clean a-InGaZnO4 slab, Zr atom (in C9H17N2Zr; bonded to 2 N and 5 C, and to O of the surface) of reacted ZrCp(NMe2)3 (split into C9H17N2Zr (on O and Zn) and C2H6N (on Ga)), adsorbed at a surface density of 0.86 × 10¹⁴ per cm²
functional: r²SCAN ΔSCF on r²SCAN+rVV10 geometries
remark: not checked against measurements; one small patch, and a learned potential made the glass; other products may be lower; less sure for a transition metal in a compound
initial-state part of the Zr 3d5/2 shift (relative to Zr bonded to 3 N and 5 C in gaseous ZrCp(NMe2)3): 2.88 eV